[r²SCAN] gallium(III) arsenide [F-43m], Ga-site Au at a perfect 60° dislocation with Ga core, Burgers vector 1/2⟨110⟩, line along ⟨110⟩, glide plane (111), core structure: glide set, with a 5/7 ring and a single period, one defect per 16.0 Å of line (remark: this method missed its lab check in Si): binding energy to the dislocation in charge state 0 (positive = attractive) = 1.54 eV
[r²SCAN] silicon carbide [P63mc], Sc_Si at an a-type edge threading dislocation, 4H polytype, Burgers vector 1/3⟨11-20⟩, line along [0001], glide plane (1-100), lowest core structure found, one defect per 10.1 Å of line (remark: this method missed its lab check in Si; may not be converged with the cell's size; a better reconstructed core would probably bind less): binding energy to the dislocation (positive = attractive) at a Fermi level 0.69 eV above the VBM = 4.09 eV, binding energy to the dislocation (positive = attractive) at a Fermi level 1.38 eV above the VBM = 4.04 eV
[dielectric-dependent r2SCAN hybrid on r2SCAN geometries] silicon [Fd-3m], substitutional Re on the Si site at a perfect screw dislocation, Burgers vector 1/2⟨110⟩, line along ⟨110⟩, core structure: glide set, reconstructed with a double period, one defect per 15.4 Å of line (remark: the same calculation in r2SCAN missed its lab check): binding energy to the dislocation in charge state -1 (positive = attractive) = 0.91 eV
[RPBE on PBEsol geometries] gold [Fm-3m], interstitial S at the 60° dislocation with Burgers vector b = 1/2⟨110⟩, Burgers vector 1/2⟨110⟩, line along ⟨110⟩, glide plane (111), one defect per 8.7 Å of line (remark: the same calculation in r2SCAN missed its lab check in other metals): Eb to the dislocation, positive if attractive = 1.26 eV
[dielectric-dependent r2SCAN hybrid on r2SCAN geometries] gallium(III) phosphide [F-43m], Si_Ga substitutional defect at a 90° Shockley partial with Ga core, Burgers vector 1/6⟨112⟩, line along ⟨110⟩, glide plane (111), core structure: glide set, with the double-period reconstruction, one defect per 15.4 Å of line (remark: the same calculation in r2SCAN missed its lab check in Si; includes the potential of a charged line, which depends on the cell): binding energy to the dislocation in charge state +1 (positive = attractive) = 0.78 eV
[r²SCAN] indium(III) phosphide [F-43m], P-site Ga at the 30° In-core Shockley partial, Burgers vector 1/6⟨112⟩, line along ⟨110⟩, glide plane (111), core structure: glide set, with its core atoms paired along the line, one defect per 16.7 Å of line (remark: this method missed its lab check in Si): binding energy to the dislocation (positive = attractive) at a Fermi level 0.56 eV above the VBM = 1.29 eV, binding energy to the dislocation (positive = attractive) at a Fermi level 1.01 eV above the VBM = 0.70 eV
[HSE06 on r2SCAN geometries] aluminum nitride [P63mc], Fe_Al at an (a+c)-type threading mixed dislocation, Burgers vector 1/3⟨11-23⟩, line along [0001], glide plane (1-100), lowest core structure found, one defect per 10.0 Å of line (remark: the same calculation in r2SCAN missed its lab check in Si; may not be converged with the cell's size): binding energy to the dislocation (positive = attractive) at a Fermi level 1.35 eV above the VBM = 1.17 eV, binding energy to the dislocation (positive = attractive) at a Fermi level 4.15 eV above the VBM = 1.59 eV
[r2SCAN on PBEsol geometries] Nb [Im-3m], interstitial Cl at the 1/2⟨111⟩ edge dislocation, Burgers vector 1/2⟨111⟩, line along ⟨112⟩, glide plane (110), one defect per 8.0 Å of line (remark: this method missed its lab check in other metals): Eb to the dislocation, positive if attractive = 1.06 eV
[r²SCAN] Ge [Fd-3m], Pt on Ge's site at the 30° Shockley partial, Burgers vector 1/6⟨112⟩, line along ⟨110⟩, glide plane (111), core structure: glide set, with its core atoms paired along the line, one defect per 16.1 Å of line (remark: this method missed its lab check in Si): dislocation binding energy with the Fermi level at the middle of the band gap, positive if attractive, defect charge 0 in the bulk and -1 at the dislocation core = 0.92 eV, binding energy to the dislocation in charge state 0 (positive = attractive) = 0.92 eV, binding energy to the dislocation in charge state -1 (positive = attractive) = 1.09 eV
[r²SCAN] cadmium telluride [F-43m], Cu interstitial at the Te-terminated core of the Frank partial dislocation of interstitial character, Burgers vector 1/3⟨111⟩, line along ⟨110⟩, fault plane (111), lowest core structure found, one defect per 18.5 Å of line (remark: this method missed its lab check in Si; the clean core has a lower form, which was corrected for; the core shifts or is rebuilt, so it depends on the defects' spacing; includes the potential of a charged line, which depends on the cell): binding energy to the dislocation in charge state +1 (positive = attractive) = 1.04 eV
[HSE06 on r2SCAN geometries] boron arsenide [F-43m], Cd_B substitutional defect at a 90° Shockley partial with B core, Burgers vector 1/6⟨112⟩, line along ⟨110⟩, glide plane (111), core structure: glide set, with the double-period reconstruction, one defect per 13.5 Å of line (remark: the same calculation in r2SCAN missed its lab check in Si): binding energy to the dislocation (positive = attractive) at a Fermi level 0.13 eV above the VBM = 2.29 eV, binding energy to the dislocation (positive = attractive) at a Fermi level 0.98 eV above the VBM = 1.18 eV
[r²SCAN] boron phosphide [F-43m], B-site Mn at the 30° P-core Shockley partial, Burgers vector 1/6⟨112⟩, line along ⟨110⟩, glide plane (111), core structure: glide set, with its core atoms paired along the line, one defect per 12.8 Å of line (remark: this method missed its lab check in Si): binding energy to the dislocation (positive = attractive) at a Fermi level 0.15 eV above the VBM = 1.62 eV, binding energy to the dislocation (positive = attractive) at a Fermi level 1.15 eV above the VBM = 2.23 eV
[r²SCAN] gallium(III) nitride [P63mc], interstitial Be atom at an edge-type threading dislocation (a-type), Burgers vector 1/3⟨11-20⟩, line along [0001], glide plane (1-100), core structure: 8 ring, one defect per 10.4 Å of line (remark: this method missed its lab check in Si; the clean core has a lower form, which was corrected for; the core shifts or is rebuilt, so it depends on the defects' spacing): binding energy to the dislocation (positive = attractive) at a Fermi level 0.5 eV above the VBM = 3.26 eV, binding energy to the dislocation (positive = attractive) at a Fermi level 2.03 eV above the VBM = 6.85 eV
[HSE06 on r2SCAN geometries] boron nitride [F-43m], substitutional Be on the B site at a perfect screw dislocation, Burgers vector 1/2⟨110⟩, line along ⟨110⟩, lowest core structure found, one defect per 10.2 Å of line (remark: the same calculation in r2SCAN missed its lab check in Si): binding energy to the dislocation (positive = attractive) at a Fermi level 1.71 eV above the VBM = 0.72 eV, binding energy to the dislocation (positive = attractive) at a Fermi level 4.51 eV above the VBM = 0.72 eV
[r²SCAN] aluminum antimonide [F-43m], Al-site Ga at the 30° Sb-core Shockley partial, Burgers vector 1/6⟨112⟩, line along ⟨110⟩, glide plane (111), core structure: glide set, with its core atoms paired along the line, one defect per 17.5 Å of line (remark: this method missed its lab check in Si): binding energy to the dislocation in charge state 0 (positive = attractive) = 0.03 eV
[HSE06 on r2SCAN geometries] aluminum arsenide [F-43m], Mn_Al substitutional defect at a 90° Shockley partial with Al core, Burgers vector 1/6⟨112⟩, line along ⟨110⟩, glide plane (111), core structure: glide set, with the double-period reconstruction, one defect per 16.1 Å of line (remark: the same calculation in r2SCAN missed its lab check in Si; includes the potential of a charged line, which depends on the cell): dislocation binding energy with the Fermi level at the middle of the band gap, positive if attractive, defect charge -1 in the bulk and +1 at the dislocation core = 0.82 eV, binding energy to the dislocation in charge state +1 (positive = attractive) = 2.54 eV, binding energy to the dislocation in charge state -1 (positive = attractive) = 0.10 eV